Simulation summary

With HSE06 on r²SCAN geometries, we obtain for an O atom (bonded to 1 In and 2 Ga; 3.41 Å from the defect) at interstitial H (charge +1; as a hydroxyl; nearest metals In at 2.5 Å, Ga at 2.7 Å, In at 2.7 Å, In at 2.8 Å and Ga at 2.9 Å) in a-In-Ga-O (cation ratio In:Ga = 1:1) (remark: such values missed their lab check; a learned potential made the glass) a ¹⁷O QCC (C_Q) of 5.98 MHz.
Calculations on an O atom (bonded to 1 In and 3 Zn at 2.06 to 2.20 Å) in a-In-Zn-O (cation ratio In:Zn = 1:2) (melt-quench model no. 7, without defects) with r²SCAN (remark: such values missed their lab check; a learned potential made the glass) yield a ¹⁷O QCC (C_Q) of 4.78 MHz and an EFG asymmetry parameter η of 0.41.
With HSE06 on r²SCAN geometries, we obtain for an O atom (bonded to 2 Ga and 1 Zn; 3.34 Å from the defect) at interstitial H (charge -1; as H on metal; nearest metals Ga at 1.6 Å, Zn at 2.1 Å, Zn at 2.8 Å, Ga at 2.9 Å and Zn at 3.5 Å) in a-Ga-Zn-O (cation ratio Ga:Zn = 2:1) (remark: such values missed their lab check; a learned potential made the glass; usually not the lowest form at this charge; includes a lasting rearrangement of the glass) a ¹⁷O QCC (C_Q) of 3.62 MHz.
Calculations on an O atom (bonded to 3 In and 1 Ga; 3.77 Å from the defect) at interstitial H (charge +1; as a hydroxyl; nearest metals Zn at 2.5 Å, In at 2.7 Å, In at 2.8 Å, In at 2.8 Å and In at 3.4 Å) in amorphous multicomponent oxide with In, Ga and Zn cations in a mole ratio of 10:1:1 with LAK on r²SCAN geometries (remark: such values missed their lab check; a learned potential made the glass) yield a ¹⁷O QCC (C_Q) of 3.12 MHz.
With r²SCAN, we obtain for an O atom (bonded to 1 Ga and 2 Zn; 2.90 Å from the defect) at an O vacancy with one H 3.6 Å away (charge -1; as H on metal; the missing O was bonded to 2 In and 2 Zn; the metals nearest to the vacant site are In at 1.8 Å, In at 2.1 Å, Zn at 2.3 Å, Zn at 2.4 Å and In at 3.5 Å) in amorphous In-Ga-Zn oxide (In:Ga:Zn = 1:1:4) (remark: such values missed their lab check; a learned potential made the glass; it may ionize in a larger cell; metals trap two of the electrons, and in HSE06 such forms are almost never as stable as charge +1) a ¹⁷O QCC (C_Q) of 4.80 MHz and an EFG asymmetry parameter η of 0.47.
Calculations on an O atom (bonded to 1 In and 3 Ga at 1.86 to 2.65 Å) in a-In-Ga-O (cation ratio In:Ga = 2:1) (melt-quench model no. 4, without defects) with HSE06 on r²SCAN geometries (remark: such values missed their lab check; a learned potential made the glass) yield a ¹⁷O QCC (C_Q) of 5.20 MHz.
Calculations on an O atom (bonded to 2 In and 2 Zn; 3.00 Å from the defect) at interstitial H (charge +1; as a hydroxyl; nearest metals Ga at 2.5 Å, Zn at 2.5 Å, Zn at 2.6 Å, In at 2.8 Å and Ga at 3.0 Å) in amorphous multicomponent oxide with In, Ga and Zn cations in a mole ratio of 1:2:1 with r²SCAN (remark: such values missed their lab check; a learned potential made the glass; the sign means little, as η is near 1) yield a ¹⁷O QCC (C_Q) of -2.39 MHz and an EFG asymmetry parameter η of 0.98.
Calculations on an O atom (bonded to 2 In and 2 Zn; 3.68 Å from the defect) at an O vacancy holding two H (charge 0; as two H on metals; the missing O was bonded to 3 In; nearest metals In at 1.9 Å, In at 2.3 Å, In at 2.4 Å, Zn at 3.2 Å and Zn at 3.3 Å) in a-In-Zn-O (cation ratio In:Zn = 1:1) with r²SCAN (remark: such values missed their lab check; a learned potential made the glass; includes a lasting rearrangement of the glass) yield a ¹⁷O QCC (C_Q) of -1.33 MHz and an EFG asymmetry parameter η of 0.64.
Calculations on an O atom (neighbours Zn at 1.93 Å (which has 4 O), Zn at 1.93 Å (4 O), Zn at 1.93 Å (4 O); 3.76 Å from the defect) at an O vacancy holding one H (charge +1; as H on metal; the missing O was bonded to 1 Ga and 2 Zn; nearest metals Ga at 1.7 Å, Zn at 1.9 Å, Zn at 2.1 Å, Ga at 3.2 Å and Zn at 3.2 Å) in a-Ga-Zn-O (cation ratio Ga:Zn = 1:5) with LAK on r²SCAN geometries (remark: such values missed their lab check; a learned potential made the glass) yield a ¹⁷O QCC (C_Q) of 4.69 MHz and an EFG asymmetry parameter η of 0.63.
With HSE06 on r²SCAN geometries, we obtain for an O atom (bonded to 2 In and 2 Zn; 2.68 Å from the defect) at interstitial H (charge +1; as a hydroxyl; nearest metals Zn at 2.4 Å, In at 2.5 Å, In at 2.6 Å, In at 2.7 Å and Zn at 2.8 Å) in a-In-Zn-O (cation ratio In:Zn = 2:1) (remark: such values missed their lab check; a learned potential made the glass) a ¹⁷O QCC (C_Q) of -1.66 MHz.
Calculations on an O atom (bonded to 2 In and 1 Ga at 1.89 to 2.17 Å) in a-In-Ga-O (cation ratio In:Ga = 1:2) (melt-quench model no. 6, without defects) with r²SCAN (remark: such values missed their lab check; a learned potential made the glass) yield a ¹⁷O QCC (C_Q) of 5.18 MHz and an EFG asymmetry parameter η of 0.64.
Calculations on an O atom (bonded to 2 In and 2 Zn; 3.62 Å from the defect) at interstitial H (charge +1; as a hydroxyl; nearest metals Zn at 2.4 Å, In at 2.6 Å, In at 2.7 Å, Zn at 2.9 Å and Zn at 3.0 Å) in amorphous multicomponent oxide with In, Ga and Zn cations in a mole ratio of 1:1:2 with HSE06 on r²SCAN geometries (remark: such values missed their lab check; a learned potential made the glass) yield a ¹⁷O QCC (C_Q) of 1.71 MHz.
With HSE06 on r²SCAN geometries, we obtain for an O atom (bonded to 4 Zn at 1.94 to 2.03 Å) in amorphous multicomponent oxide with In, Ga and Zn cations in a mole ratio of 1:3:6 (melt-quench model no. 6, without defects) (remark: such values missed their lab check; a learned potential made the glass) a ¹⁷O QCC (C_Q) of -3.13 MHz.
With HSE06 on r²SCAN geometries, we obtain for an O atom (bonded to 4 Zn; 2.92 Å from the defect) at an O vacancy holding one H (charge -1; as H on metal; the missing O was bonded to 1 Ga and 3 Zn; nearest metals Zn at 1.7 Å, Ga at 1.9 Å, Zn at 1.9 Å, Zn at 2.0 Å and Zn at 3.5 Å) in a-Ga-Zn-O (cation ratio Ga:Zn = 1:2) (remark: such values missed their lab check; a learned potential made the glass; it may ionize in a larger cell; metals trap two of the electrons, and in HSE06 such forms are almost never as stable as charge +1) a ¹⁷O QCC (C_Q) of -1.97 MHz.
With r²SCAN, we obtain for an O atom (bonded to 1 Ga and 1 Zn; to 2 Ga and 1 Zn without the defect; 1.50 Å from the defect) at interstitial H (charge -1; as a hydroxyl; nearest metals In at 2.3 Å, Ga at 2.5 Å, Ga at 2.6 Å, Ga at 2.7 Å and Zn at 3.0 Å) in amorphous In-Ga-Zn oxide (In:Ga:Zn = 2:3:1) (remark: such values missed their lab check; a learned potential made the glass; metals trap two of the electrons, and in HSE06 such forms are almost never as stable as charge +1; includes a lasting rearrangement of the glass; the sign means little, as η is near 1) a ¹⁷O QCC (C_Q) of 3.15 MHz and an EFG asymmetry parameter η of 0.97.
With HSE06 on r²SCAN geometries, we obtain for an O atom (bonded to 2 In and 1 Zn; 2.42 Å from the defect) at an O vacancy holding one H (charge +1; as H on metal; the missing O was bonded to 1 Ga and 3 Zn; nearest metals Ga at 1.8 Å, Zn at 2.1 Å, Zn at 2.4 Å, Zn at 2.5 Å and In at 3.2 Å) in amorphous multicomponent oxide with In, Ga and Zn cations in a mole ratio of 3:2:1 (remark: such values missed their lab check; a learned potential made the glass) a ¹⁷O QCC (C_Q) of 4.82 MHz.